Simulation summary

Mg6Sn5Bi(0 0 1) surface in Immm, 14.5 Å thick / r2SCAN+D3(BJ) (remark: doubtful: the cells may differ in a second way, such as a distortion that only some of them made, so their differences needn't come from the stated change) / work function 3.81 eV
YbAu2Si2, (100) film, about 11 Å thick, with Ag for the outermost Au / GGA-PBEsol / work function 4.39 eV